At the N12 level, a Ba-on-La substitution (BaLa) in orthorhombic AlRu2LaO6 (space group Pmn2_1) (1/4 substitution) (remark: doubtful: it includes the strain energy of another functional's geometry) shows a substitution energy of 3.02 eV.
At the r²SCAN+rVV10 level, a neutral O interstitial (O_i) in cubic Au4YCa3 (space group Im-3m) (relative to the pure elements, supercell of 32 atoms) shows a formation energy of -3.59 eV.